Computed values

Compound, System, Method, "min. Cu-Ir interatomic distance, d_min [Å]", Cu solute Bader net charge [e], Normal expansion relative to the clean grain boundary [Å]
fcc Ir Σ9 (221)[1-10] symmetrical tilt grain boundary containing Cu, "taking the place of iridium atoms, 2.25 solute atoms per square nanometre", DFT (r2SCAN), 2.53, 0.38, -0.03